- alpha-alumina, La$_{\mathrm{Al}}$, charge +1, spin 1/2, about C1 symmetry, nucleus: Al with 6 O at 1.84 to 1.98 Å, 1.88 Å from the atom with the most spin: DD-PBE0 on HSE06 geometries ²⁷Al nuclear quadrupole coupling constant (NQCC) 1.43 MHz, integrated spin magnetization in the atom's Voronoi volume -0.005 electrons